Within DFT (r2SCAN), a S_O center in rutile stannic oxide (zero net charge) is found to have a d(S–Sn) to the closest Sn atom of 2.31 Å, a spring constant for stretching between sulfur and the closest tin atom of 13.8 eV/Å², a sulfur–tin separation for the 2nd to 3rd closest neighbouring tin atoms of 2.34 Å, a bond-stretching force constant between sulfur and each of its 2nd to 3rd closest tin atoms of 12.1 eV/Å², a d(S–O) to the closest O atom of 2.80 Å and a spring constant for stretching between sulfur and the closest oxygen atom of 4.1 eV/Å².
gaseous FeF3 (name: iron trifluoride) was studied in binary-encounter-Bethe (BEB) theory on Hartree-Fock orbitals with an ωB97M-V threshold (remark: not checked against measurements), where its total cross section for ionization by electron impact at 15 eV equals 0.0432 Å² and its total cross section for ionization by electron impact at 20 eV equals 0.544 Å².
[Hf(OH)4(H2O)2](aq) + C5H2F6O2 ⇌ [Hf(C5HF6O2)(OH)3(H2O)](aq) + 2 H2O (ligand, in any protonation state: hexafluoroacetylacetonate) was studied in PBE0-D3(BJ)/SMD//B3LYP-D4 with 12 explicit outer waters (remark: not checked against measurements, and ωB97M-V/SMD's mean absolute error on binding constants is 2.5 log units), where its common logarithm of the reaction equilibrium constant at 25 °C equals 11.7.
a zero-bias MIM junction of FE Hf0.5Zr0.5O2(001) (Pca2_1) with Mo(110) on both sides (8-cation-layer film, cation-ordered, strained bcc Mo electrodes matching the film, abrupt single domain, cubic fluorite taken as zero polarization, P pointing from bottom interface to top, one H added between cation planes 1 and 2 from the bottom, 1 per 79 Å², charge-neutral cell, counting starts at the interface P points away from) was studied in r2SCAN+rVV10 (remark: not checked against measurements), where its cation ⟨q_Bader⟩ in cation layer 1 equals 2.42 e, its cation ⟨q_Bader⟩ in cation layer 2 equals 2.67 e, its cation ⟨q_Bader⟩ in cation layer 3 equals 2.67 e, its cation ⟨q_Bader⟩ in cation layer 4 equals 2.67 e, its cation ⟨q_Bader⟩ in cation layer 5 equals 2.67 e and its cation ⟨q_Bader⟩ in cation layer 6 equals 2.67 e.